Calculated properties

## LaNi10Sc (Pmmm)
r2SCAN results
lattice constant a: 3.932 Å
lattice constant b: 4.817 Å
lattice constant c: 8.394 Å

## Nb5Ni2V (P-4m2)
SevenNet-0 (machine-learned potential) results
volume: 16.0 Å³/atom

## Ir2PuSi2 (P4/nmm)
rVV10 results
remark: not the ground state
net moment: 1.00 μB/atom

## Al4NiPt2Ru (I4/mmm), neutral Ni antisite on the Ru site (NiRu), 32-atom cell
HSE06 results
density of states within about 0.4 eV of the Fermi level: 0.274 states/eV per atom